Within DFT (PBE), Ta2NbSi6 in C222, #21 is found to have an atomic volume of 14.7 Å3/atom. Ga3Al3NP5 in Pmm2, #25 was studied in DFT (PBE), where its atomic volume equals 19.1 Å3/atom.